HSE06@PBE gives the (001) surface of CaI2 (Pnnm) (6.8 Å film) a calculated lowest direct band-gap energy E_dir of 4.511 eV. r2SCAN meta-GGA gives a (110)-oriented surface of PbSn₄Se₅ (I4/mmm) (slab thickness = 9.0 Å) a calculated lowest direct band-gap energy E_dir of 0.522 eV. DFT (PBE) gives a (100)-oriented surface of Sc₂S₂Se (I-4m2) (slab thickness = 3.8 Å) a calculated lowest direct band-gap energy E_dir of 1.470 eV. DFT (PBE) gives a sheet of ZrPtSe2Te2 (Pm) (1 layer) a calculated lowest direct band-gap energy E_dir of 0.577 eV. DFT (PBE) gives a (001) film of ZrO2 (about 8 Å thick, with Sn for the outermost Zr) a calculated lowest direct band-gap energy E_dir of 1.531 eV. PBE+D3 gives the (11-20) surface of Al2NP (R3m) (5.2 Å film) a calculated lowest direct band-gap energy E_dir of 0.848 eV. HSE06@PBE predicts that the (11-20) surface of KBrF6 (R-3) (7.6 Å film) has a calculated lowest direct band-gap energy E_dir of 5.239 eV. HSE06@PBE predicts that the (010) surface of HfZrO4 (P21/m) (7.2 Å film) has a calculated lowest direct band-gap energy E_dir of 5.471 eV. HSE06 hybrid DFT gives Al₅P₂As₃ (I-4m2) a calculated lowest direct band-gap energy E_dir of 2.288 eV. DFT-LDA gives a (010)-oriented surface of Ga₃AlP₃As (Cm) (slab thickness = 9.8 Å) a calculated lowest direct band-gap energy E_dir of 1.238 eV. HSE06@PBE gives hexagonal Na3Sb (P63/mmc) a calculated lowest direct band-gap energy E_dir of 1.020 eV. When it is measured, the band gap is 1.1 eV (α). r2SCAN+D3(BJ) predicts that an atomically thin sheet of BiSbI₆ (R3) (layer count 1) has a calculated lowest direct band-gap energy E_dir of 2.697 eV.